vdW-DF-cx gives ordered W₀.₅Mo₀.₅SeTe in No. 156 a calculated max. energy gap near EF of 0.516 eV and a calculated energy gap between occupied and unoccupied states of 0.516 eV. PET-MAD-S 1.6 (machine-learned potential) gives ordered SnGe₀.₅Si₁.₅N₄ in No. 160 an elastic stiffness coefficient c44 of 145.7 GPa, a Poisson's ratio (Voigt–Reuss–Hill average) of 0.229, an empirical Vickers hardness estimate of 23.74 GPa, an aggregate compressional wave velocity VP of 8.667 km/s, a polycrystalline shear wave velocity of 5.141 km/s and a θD from elastic constants of 784.3 K. DFT (LDA) predicts that Cd1 Mn1 O7 V2 in No. 5 (remark: doubtful) has a harmonic average of the effective mass of holes over crystal directions of 2.250 m₀. DFT (LDA) gives Ba1 Hf2 O6 Pb1 in No. 107 a harmonic average of the effective mass of holes over crystal directions of 1.004 m₀ and a highest Γ-point phonon frequency of the simulation cell of 845.8 1/cm. DFT (r2SCAN) gives a (0001)-oriented slab of Ru (≈9-Å-thick layer) a DOS within ~0.2 eV of EF of 1.225 states/eV per atom. BLYP gives carbon-site phosphorus (next to 3 Nb and 3 Ta) in ordered Ta₀.₅Nb₀.₅C in No. 187 (biaxial ε∥ = +1.5% on (0001), 6.25% P) a DOS within ~0.4 eV of EF of 0.694 states/eV per atom. CHGNet 0.3.0 (machine-learned potential) gives ordered TaAs₀.₅P₀.₅ in No. 44 a mean atomic volume of 16.8 Å3/atom. DFT-PBE gives a neutral interstitial hydrogen atom in ordered Hf₀.₅Ti₀.₅O₂ in No. 119 (30-atom supercell) (remark: doubtful) a largest atomic spin magnetic moment of 0.309 Bohr magnetons. In experiments on the (110) surface of Al1 Sb1 (F-43m), the electron affinity is 3.65 eV (single crystal, (110) face, photoelectric threshold minus gap). rVV10 gives a (110) slab of Al1 Sb1 (t_film = 4.4 Å) an E_vac − E_CBM of 3.75 eV. DFT (LDA) predicts that the (110) surface of L10 NiFe in P4/mmm (3.5 Å film) has a DOS within ~0.2 eV of EF of 0.962 states/eV per atom, a spin polarisation in the vicinity of the Fermi level of -58.57 % and a largest atomic spin magnetic moment of 2.799 Bohr magnetons. DFT-PBE gives a (0001) slab of Mo3 Na1 Se3 in No. 176 (t_film = 11.3 Å) a mean distance to the closest neighbouring atom of 2.660 Å, a slab thickness between the outermost nuclei of 9.139 Å and a minimum atomic pair distance r_min of 2.480 Å. DFT-PBE predicts that the (100) surface of TiW4 in C2/m (12.8 Å film) has a work function Φ of 4.44 eV. DFT-PBEsol gives a (112̄0) slab of ordered Hg₀.₅Zn₀.₅Te in No. 156 (t_film = 8.9 Å) an ionisation energy of 5.22 eV. r2SCAN+D4 gives a (112̄0) slab of alpha-LiGaO₂ in No. 166 (t_film = 8.7 Å) an E_vac − E_CBM of 3.06 eV. In the lab, bulk InSb (cubic, F-43m) shows a band gap of 0.18 eV (300 K). r2SCAN+D3(BJ) predicts that a (112̄0) slab of wurtzite InSb (t_film = 9.2 Å) has a calculated band gap Eg of 1.27 eV. PET-MAD-S 1.6 (machine-learned potential) gives tin-site antimony in Cl3 Mg2 P1 Sn1 in No. 123 (1 of 4 replaced) a substitutional energy of 1.42 eV.